Computed values

low-density non-crystalline InGaZnO₄ (mass density 5.53 g/cm³), O atom (bonded to 2 In, 1 Ga and 1 Zn; 3.28 Å from the defect) at an O vacancy (charge 0; the missing O was bonded to 2 In and 2 Ga; nearest metals Ga at 1.7 Å, In at 1.8 Å, In at 2.4 Å, Ga at 2.5 Å and In at 3.3 Å)
functional: HSE06 on r2SCAN geometries
remark: such values missed their lab check; a learned potential made the glass
¹⁷O quadrupolar coupling constant C_Q: 3.68 MHz

amorphous In-Ga-Zn oxide (In:Ga:Zn = 4:2:3), O atom (bonded to 3 In and 1 Zn; 1.89 Å from the defect) at interstitial H (charge +1; as a hydroxyl; nearest metals Zn at 2.4 Å, In at 2.4 Å, In at 2.7 Å, In at 2.8 Å and In at 3.0 Å)
functional: LAK on r2SCAN geometries
remark: such values missed their lab check; a learned potential made the glass
¹⁷O quadrupolar coupling constant C_Q: -2.17 MHz

In₂O₃ in the amorphous state, O atom (bonded to 3 In at 2.06 to 2.10 Å), defect-free, quenched sample 3
functional: r2SCAN with semicore states
remark: such values missed their lab check; a learned potential made the glass
¹⁷O quadrupolar coupling constant C_Q: 4.03 MHz

non-crystalline In–Ga–Zn oxide with [In]:[Ga]:[Zn] = 5:1:6, O atom (bonded to 1 Ga and 2 Zn; to 1 In, 1 Ga and 1 Zn without the defect; 3.59 Å from the defect) at interstitial H (charge -1; as a hydroxyl; nearest metals In at 2.6 Å, Zn at 2.6 Å, In at 2.7 Å, Zn at 2.7 Å and In at 2.8 Å)
functional: HSE06 on r2SCAN geometries
remark: such values missed their lab check; a learned potential made the glass; the structure isn't a minimum in HSE06; it may ionize in a larger cell; metals trap two of the electrons, and in HSE06 such forms are almost never as stable as charge +1
¹⁷O quadrupolar coupling constant C_Q: 3.99 MHz

non-crystalline In–Ga–Zn oxide with [In]:[Ga]:[Zn] = 1:1:2, O atom (bonded to 1 In, 2 Ga and 1 Zn; 3.15 Å from the defect) at interstitial H (charge -1; as H on metal; nearest metals Zn at 1.7 Å, Zn at 1.7 Å, Ga at 2.5 Å, Zn at 3.0 Å and Ga at 3.2 Å)
functional: r2SCAN
remark: such values missed their lab check; a learned potential made the glass; usually not the lowest form at this charge
¹⁷O quadrupolar coupling constant C_Q: -2.57 MHz
EFG tensor asymmetry: 0.55

non-crystalline In–Ga–Zn oxide with [In]:[Ga]:[Zn] = 2:3:1, O atom (bonded to 2 Ga and 1 Zn at 1.84 to 1.87 Å), defect-free, quenched sample 2
functional: r2SCAN
remark: such values missed their lab check; a learned potential made the glass
¹⁷O quadrupolar coupling constant C_Q: 5.57 MHz
EFG tensor asymmetry: 0.45

amorphous In-Ga oxide (In:Ga = 1:2), O atom (bonded to 1 In and 2 Ga; 2.91 Å from the defect) at an O vacancy holding one H (charge +1; as H on metal; the missing O was bonded to 4 Ga; nearest metals Ga at 1.8 Å, Ga at 2.0 Å, Ga at 2.2 Å, Ga at 2.2 Å and Ga at 3.3 Å)
functional: HSE06 on r2SCAN geometries
remark: such values missed their lab check; a learned potential made the glass
¹⁷O quadrupolar coupling constant C_Q: 5.72 MHz

amorphous InGaO_x (In/Ga = 3/1), O atom (bonded to 2 In and 1 Ga; 2.98 Å from the defect) at an O vacancy (charge 0; the missing O was bonded to 2 In and 1 Ga; nearest metals Ga at 1.6 Å, In at 2.0 Å, In at 2.2 Å, Ga at 3.0 Å and In at 3.5 Å)
functional: r2SCAN
remark: such values missed their lab check; a learned potential made the glass
¹⁷O quadrupolar coupling constant C_Q: 6.10 MHz
EFG tensor asymmetry: 0.48

non-crystalline In–Ga–Zn oxide with [In]:[Ga]:[Zn] = 1:3:6, O atom (bonded to 1 In, 1 Ga and 2 Zn; 3.80 Å from the defect) at an O vacancy holding one H (charge -1; as H on metal; the missing O was bonded to 1 Ga and 2 Zn; nearest metals Ga at 1.5 Å, Zn at 1.7 Å, Zn at 1.8 Å, Zn at 2.7 Å and Ga at 3.3 Å)
functional: HSE06 on r2SCAN geometries
remark: such values missed their lab check; a learned potential made the glass; metals trap two of the electrons, and in HSE06 such forms are almost never as stable as charge +1; the sign means little, as η is near 1
¹⁷O quadrupolar coupling constant C_Q: 2.97 MHz

non-crystalline In–Ga–Zn oxide with [In]:[Ga]:[Zn] = 1:3:2, O atom (bonded to 3 Ga at 1.83 to 2.07 Å), defect-free, quenched sample 1
functional: HSE06 on r2SCAN geometries
remark: such values missed their lab check; a learned potential made the glass
¹⁷O quadrupolar coupling constant C_Q: 5.58 MHz

amorphous In-Ga-Zn oxide (In:Ga:Zn = 2:1:1), O atom (bonded to 1 In and 2 Ga; 2.95 Å from the defect) at an O vacancy holding one H (charge +1; as H on metal; the missing O was bonded to 1 In, 1 Ga and 1 Zn; nearest metals Ga at 1.7 Å, Zn at 2.1 Å, In at 2.1 Å, In at 3.6 Å and In at 3.8 Å)
functional: HSE06 on r2SCAN geometries
remark: such values missed their lab check; a learned potential made the glass
¹⁷O quadrupolar coupling constant C_Q: 4.99 MHz

non-crystalline In–Ga–Zn oxide with [In]:[Ga]:[Zn] = 2:1:2, O atom (bonded to 1 In and 3 Zn; 3.31 Å from the defect) at an O vacancy (charge +2; the missing O was bonded to 3 In; nearest metals In at 2.2 Å, In at 2.9 Å, In at 3.0 Å, Zn at 3.1 Å and Ga at 3.6 Å)
functional: HSE06 on r2SCAN geometries
remark: such values missed their lab check; a learned potential made the glass
¹⁷O quadrupolar coupling constant C_Q: -4.62 MHz

amorphous InZnO_x (In/Zn = 2/1), O atom (neighbours In at 2.11 Å (which has 4 O), In at 2.16 Å (6 O), In at 2.17 Å (5 O), In at 2.33 Å (6 O); 2.71 Å from the defect) at interstitial H (charge -1; as H on metal; nearest metals In at 1.8 Å, In at 2.1 Å, In at 2.7 Å, Zn at 3.1 Å and Zn at 3.4 Å)
functional: LAK on r2SCAN geometries
remark: such values missed their lab check; a learned potential made the glass; usually not the lowest form at this charge
¹⁷O quadrupolar coupling constant C_Q: 2.01 MHz
EFG tensor asymmetry: 0.43

amorphous In-Ga-Zn oxide (In:Ga:Zn = 4:1:1), O atom (bonded to 3 In; 2.82 Å from the defect) at an O vacancy holding one H (charge +1; as H on metal; the missing O was bonded to 3 In and 1 Ga; nearest metals In at 2.1 Å, Ga at 2.2 Å, In at 2.3 Å, In at 2.7 Å and Zn at 3.0 Å)
functional: LAK on r2SCAN geometries
remark: such values missed their lab check; a learned potential made the glass; the sign means little, as η is near 1
¹⁷O quadrupolar coupling constant C_Q: -3.07 MHz

Ga₂O₃ in the amorphous state, O atom (bonded to 3 Ga at 1.85 to 2.01 Å) (the higher in coupling of 2 such), defect-free, quenched sample 2
functional: LAK on r2SCAN geometries
remark: such values missed their lab check; a learned potential made the glass
¹⁷O quadrupolar coupling constant C_Q: 4.57 MHz

amorphous InGaO_x (In/Ga = 1/5), O atom (bonded to 3 Ga; 3.15 Å from the defect) at an O vacancy (charge 0; the missing O was bonded to 3 Ga; nearest metals Ga at 1.5 Å, Ga at 1.8 Å, Ga at 2.1 Å, Ga at 3.2 Å and Ga at 3.5 Å)
functional: LAK on r2SCAN geometries
remark: such values missed their lab check; a learned potential made the glass
¹⁷O quadrupolar coupling constant C_Q: 3.41 MHz

non-crystalline In–Ga–Zn oxide with [In]:[Ga]:[Zn] = 10:1:1, O atom (neighbours In at 2.15 Å (which has 6 O), In at 2.22 Å (6 O), In at 2.26 Å (6 O), In at 2.34 Å (5 O); 3.87 Å from the defect) at an O vacancy (charge +2; the missing O was bonded to 3 In and 1 Zn; nearest metals In at 2.5 Å, In at 2.5 Å, In at 2.6 Å, Zn at 2.7 Å and In at 3.3 Å)
functional: HSE06 on r2SCAN geometries
remark: such values missed their lab check; a learned potential made the glass
¹⁷O quadrupolar coupling constant C_Q: -1.41 MHz
EFG tensor asymmetry: 0.77

amorphous InGaO_x (In/Ga = 1/1), O atom (bonded to 3 In and 1 Ga; 2.75 Å from the defect) at interstitial H (charge -1; as H on metal; nearest metals Ga at 1.7 Å, Ga at 2.2 Å, In at 2.3 Å, In at 2.9 Å and Ga at 3.1 Å)
functional: LAK on r2SCAN geometries
remark: such values missed their lab check; a learned potential made the glass; usually not the lowest form at this charge; includes a lasting rearrangement of the glass
¹⁷O quadrupolar coupling constant C_Q: -2.63 MHz

non-crystalline In–Ga–Zn oxide with [In]:[Ga]:[Zn] = 5:1:3, O atom (bonded to 3 In and 1 Zn; 2.77 Å from the defect) (the 2nd highest in coupling of 3 such) at interstitial H (charge -1; as H on metal; nearest metals In at 2.0 Å, In at 2.0 Å, Zn at 2.4 Å, Zn at 2.8 Å and In at 3.6 Å)
functional: r2SCAN
remark: such values missed their lab check; a learned potential made the glass; usually not the lowest form at this charge
¹⁷O quadrupolar coupling constant C_Q: 2.49 MHz
EFG tensor asymmetry: 0.72

non-crystalline In–Ga–Zn oxide with [In]:[Ga]:[Zn] = 3:1:2, O atom (bonded to 3 In and 1 Zn; to 2 In and 1 Zn without the defect; 3.13 Å from the defect) at an O vacancy holding one H (charge -1; as H on metal; the missing O was bonded to 3 In and 1 Zn; nearest metals Zn at 1.7 Å, In at 2.1 Å, In at 2.4 Å, In at 2.5 Å and In at 3.5 Å)
functional: LAK on r2SCAN geometries
remark: such values missed their lab check; a learned potential made the glass; it may ionize in a larger cell; metals trap two of the electrons, and in HSE06 such forms are almost never as stable as charge +1
¹⁷O quadrupolar coupling constant C_Q: 2.26 MHz

non-crystalline In–Ga–Zn oxide with [In]:[Ga]:[Zn] = 2:2:1, O atom (bonded to 3 In; 3.36 Å from the defect) at interstitial H (charge +1; as a hydroxyl; nearest metals In at 2.3 Å, In at 2.6 Å, In at 2.7 Å, In at 2.7 Å and Ga at 3.0 Å)
functional: LAK on r2SCAN geometries
remark: such values missed their lab check; a learned potential made the glass; includes a lasting rearrangement of the glass
¹⁷O quadrupolar coupling constant C_Q: 3.51 MHz

amorphous In-Ga-Zn oxide (In:Ga:Zn = 1:4:1), O atom (bonded to 3 Ga at 1.87 to 1.92 Å), defect-free, quenched sample 1
functional: r2SCAN
remark: such values missed their lab check; a learned potential made the glass
¹⁷O quadrupolar coupling constant C_Q: 4.60 MHz
EFG tensor asymmetry: 0.27

non-crystalline In–Ga–Zn oxide with [In]:[Ga]:[Zn] = 1:2:1, O atom (bonded to 1 In, 1 Ga and 2 Zn; 3.97 Å from the defect) at an O vacancy holding one H (charge +1; as H on metal; the missing O was bonded to 1 In, 1 Ga and 1 Zn; nearest metals Ga at 1.7 Å, Zn at 1.9 Å, In at 2.9 Å, Zn at 3.5 Å and Ga at 3.5 Å)
functional: HSE06 on r2SCAN geometries
remark: such values missed their lab check; a learned potential made the glass; includes a lasting rearrangement of the glass
¹⁷O quadrupolar coupling constant C_Q: 2.70 MHz